First-principles data

formula, space group, case, theory, electron affinity [eV]
orthorhombic AlGa₂P₃ (100) surface, "Cmc2₁, no. 36", 17.5 Å thick, PBE0@PBE, 3.3
CdBiO2Cl, -, "neutral Cd vacancy in a sheet, 20-atom cell", PBEsol, 5.9
chalcopyrite cadmium germanium diarsenide (110) surface, -, 4.3 Å thick, HSE06, 4.2
rhombohedral AlInSb₂ (11-20) surface, "R3m, no. 160", 11.2 Å thick, MS2, 4.2